crystal  symmetry  case  functional  enthalpy of formation [eV/atom]  observed
Fe(OH)Cl2·H2O  P1  -  DFT (r2SCAN)  -1.11  -
CaNiSb  P2_13  -  DFT-PBE  -0.57  -
LiRh2Bi  Fm-3m  -  DFT (r2SCAN)  -0.29  -
Li2UO4  Pbam  -  DFT (r2SCAN)  -2.90  Li2UO4 (Pnma): formation enthalpy = -1968.2 kJ/mol (298.15 K, weighted average of two calorimetric cycles, solution calorimetry)
CsTlPb2F6  Pmc2_1  -  r²SCAN+rVV10  -2.50  -
calciborite (CaB2O4)  -  -  hybrid DFT (HSE06)  -2.83  CaB2O4 (Pbcn): formation enthalpy = -2031 kJ/mol, or -3.0071 eV/atom (298 K)
YMnNi4  F-43m  -  DFT (r2SCAN)  -0.32  -
Li4Mo3O11  C2  -  DFT (r2SCAN)  -2.22  -
CoIrGa  P4/mmm  -  DFT-PBEsol  -0.17  -
LuPb3  Pmmn  -  DFT (r2SCAN)  -0.19  -
KMnO4  Pnma  treated as non-magnetic  DFT (r2SCAN)  -1.56  KMnO4 (Pnma): formation enthalpy = -1.4 eV/atom (298 K)
CsCl-type CsI  Pm-3m  -  r²SCAN+rVV10  -1.80  formation enthalpy = -342 kJ/mol (298 K)